Simulation summary

We ran HSE06 on r²SCAN geometries on a Ga atom (bonded to 5 O; to 4 O without the defect; 3.90 Å from the defect) at interstitial H (charge -1; as H on metal; nearest metals Ga at 1.7 Å, Zn at 1.8 Å, Ga at 2.9 Å, Zn at 2.9 Å and Ga at 3.2 Å) in a-InGaZnO4 (remark: such values missed their lab check; a learned potential made the glass; usually not the lowest form at this charge) and found that its C_Q (e²qQ/h) of ⁷¹Ga is 27.6 MHz.